DFT results

formula & case & method & remark & result \\
\hline
(Ga + Ta)-doped rutile TiO2 (8-f.u. cell, Ti sites substituted with 4 Ga and 4 Ta) & energetically most favorable arrangement found, stress-free cell (P-421m) & HSE06 on r2SCAN+rVV10 geometries & not checked against measurements & calculated band gap 4.04 eV \\
clean Ir(111) & reaction GaMe3 → GaMe2* + Me* (dissociative adsorption), surface cell area 1.02 nm² & rev-vdW-DF2//r2SCAN+rVV10 & not checked against measurements & reaction energy (from the separated reactants to the product) -1.98 eV \\
gaseous SiCl(OMe)3 & name: chlorotrimethoxysilane & PBE0-D3(BJ)//ωB97X-D3(BJ) & not checked against measurements; the ion is at best metastable & adiabatic electron affinity -0.65 eV; anion vertical detachment energy 2.06 eV \\
hydrolytic cleavage of the Si-Si bond of SiH2(SiH3)-SiH3 in liquid water (cluster model for Si) & in neat water with 3 additional explicit waters, direct route without adduct formation & LC-ωPBE-D3(BJ)/SMD//B3LYP-D4 & this method missed its lab check & Gibbs energy of the reactant complex relative to the separated reactants (25 °C) 18.1 kJ/mol; Gibbs energy of the transition state relative to the separated reactants (Si-O forms, Si-Si breaks and 4 H transfers, 25 °C) 140.4 kJ/mol; Gibbs energy of the product complex relative to the separated reactants (25 °C) -34.7 kJ/mol \\